r2SCAN+U predicts that MnCl₂ [P4₂/mnm] has a volumetric mass density of 3.02 g/cm^3 and an energy above the convex hull of competing phases of 15 meV per atom. As measured, MnCl2 (scacchite, R-3m) has a density of 2.98 g/cm³ (specific gravity). DFT (r2SCAN) predicts that Ti₅SiBi₂ [I4/mcm] has a ΔEf of -0.43 eV per atom.